Simulation summary

TaSe2 (space group P-3) by r2SCAN+rVV10 → magnetic moment 0.00 μB/atom
Sn2Nb2O7 (space group C2) by r²SCAN → magnetic moment 0.00 μB/atom
Gd2IrO6 (space group P2/c) by r²SCAN (remark: the magnetic order is undecided) → magnetic moment 0.00 μB/atom
Ra3Hf8N12 (space group P321) by r²SCAN → magnetic moment 0.00 μB/atom
La3Bi2Se (space group P-3m1) by r2SCAN+rVV10 → magnetic moment 0.00 μB/atom
Sr3Sn2O7 (space group Cmcm) by HSE06 → magnetic moment 0.00 μB/atom
Th2Ni3 (space group Cmcm) by r²SCAN → magnetic moment 0.00 μB/atom
Ga18Al17Ge2As35 (space group P1) by r²SCAN → magnetic moment 0.00 μB/atom
Mg2PtSn2O8 (space group C2/m) by HSE06 → magnetic moment 0.00 μB/atom
NiTiF8 (space group Imm2) by r2SCAN+rVV10 → magnetic moment 0.00 μB/atom
Sc6Zr2WC8 (space group P-31m) by r²SCAN → magnetic moment 0.00 μB/atom
CuBS2 (space group P4_12_12) by r²SCAN → magnetic moment 0.00 μB/atom